ferroelectric lithium tantalate [R3c], fluorine at an interstitial site
functional: DFT-HSE06
remark: the guest may have taken a host atom's site
distance from the F atom to its nearest neighbour, Li (charge +3): 2.05 Å
distance from the F atom to its nearest neighbour, Li (charge +2): 2.07 Å
distance from the F atom to its nearest neighbour, Li (charge +1): 2.04 Å